Computed values

We ran r²SCAN on a (31$\bar{4}$2) slab of Sc$_{9}$Ti$_{3}$N$_{13}$ [R3] and found that its surface energy is 1.31 J/m2. We ran r2SCAN+rVV10 on CuAlSiTe$_{4}$ [I$\bar{4}$] and found that its shear modulus is 24 GPa and its Young's modulus is 60 GPa.